First-principles data

[HSE] SrCa2Te3 in P-3m1, (10-10) surface, 11.8 Å film: surface energy σ = 0.89 J/m^2
[GGA-PBEsol] Au5Sn4 in I4/m, (001) surface, 4.1 Å film: computed band gap = 0.00 eV